Calculated properties

In the lab, unstrained KF (Fm-3m) shows a band gap of 10.8 eV.
Q: What does GW (G0W0@LDA) give for rock-salt KF (+1% [111] uniaxial strain)?
A: The calculated band gap Eg is 10.15 eV.

Task: estimate the SevenNet-0 (machine-learned potential) result for a 2D form of GeS (in-plane strain: +1.5%, biaxial).
Answer: strain-induced change in total energy 2.175 meV/atom and average in-plane stress (tensile positive) 0.550 N/m

Q: What does HSE06@PBE give for alpha-BeBr₂ (-1.2% [001] uniaxial strain)?
A: The calculated minimum direct energy gap is 6.666 eV.

Q: What does PET-OMat-S (machine-learned potential) give for SrZrSe₃ [P6₃/mmc] (under an applied pressure of 1 GPa)?
A: The V/N is 27.1 Å3/atom.

Task: estimate the PBE+U result for Ba2NiTl2O6 [Aea2].
Answer: unit cell dimension a 5.726 angstrom, b-axis lattice constant 22.77 angstrom and lattice parameter c 5.685 angstrom

Q: What does PBE give for PtAl [P6̄m2]?
A: The D(E) averaged from about 0.2 eV below to about 0.2 eV above EF is 0.268 states/eV per atom and the mean Fermi speed is 9.176 10⁵ m/s.

Q: What does HSE06@PBE give for RbLaSn₂O₆ [P4/mmm] (-0.75% (100) biaxial strain)?
A: The calculated band gap Eg is 3.11 eV.

Q: What does PET-MAD-S 1.6 (machine-learned potential) give for Ni2CuSn [Fm-3m] (+2.4% uniaxial strain along [111])?
A: The strain-induced change in total energy is 4.726 meV/atom and the longitudinal stress in uniaxial tension (+) or compression (−) is 4.627 GPa.